[LDA] rhombohedral MgHfBi₂ (R-3m, no. 166): a-axis length = 4.093 Å, cell length c = 21.42 Å, theoretical density = 9.948 g/cm^3, mean nearest-neighbour (NN) spacing = 2.954 Å
[PBE] trigonal Hg₃SeTe₂ (P-3m1, no. 164), 1 GPa: a-axis length = 4.234 Å, cell length c = 10.42 Å, theoretical density = 9.607 g/cm^3, mean nearest-neighbour (NN) spacing = 2.975 Å, mean distance between the mercury site and the 6 closest atoms = 3.000 Å